First-principles data

Compound  System  Theory  Remark  ε(+1/0) − E_VBM, a-InGaZnO4 [eV]
an O vacancy near the interface of amorphous SiO2 on amorphous InGaZnO4 (model 2)  1.2 Å into the amorphous InGaZnO4 from interface 1  TASK  one site in one model; a metastable level in HSE06; the same calculation in HSE06 missed its lab check  1.24